Calculations on Ba2MgF6 (space group I4/mmm) (+0.75% shear strain between [001] and [100]) with hybrid DFT (HSE06) yield a mean distance to the nearest neighbour of 2.243 Å, a shortest distance from Ba to its first shell of neighbours of 2.590 Å and a longest distance from Ba to its first shell of neighbours of 3.238 Å.